formula & system & functional & remark & result \\
\hline
MoOCl4 on O-precovered Mo(321) (10.8 O/nm²) & lateral cell area: 1.11 nm² & rev-vdW-DF2 & the layer rearranges into a higher form than its reference, and a lower one may exist; it may split as it lands & shortest Mo(adsorbate)–Mo(surface) bond length 2.68 angstrom; minimum adsorbate–surface Cl–Mo distance 2.45 angstrom; minimum adsorbate–surface O–Mo distance 2.04 angstrom; maximum Mo–Cl bond distance in the adsorbate 2.54 angstrom; d(Mo–O) in the adsorbate 2.36 angstrom \\
Mo(OH)Cl4 adsorbed on Mo/N-terminated β-Mo2N(001) & - & rev-vdW-DF2 & - & shortest Mo(adsorbate)–Mo(surface) bond length 2.89 angstrom; minimum adsorbate–surface Cl–Mo distance 2.42 angstrom; minimum adsorbate–surface O–Mo distance 2.06 angstrom; maximum Mo–Cl bond distance in the adsorbate 2.46 angstrom; d(Mo–O) in the adsorbate 2.07 angstrom; d(O–H) in the adsorbate 0.98 angstrom \\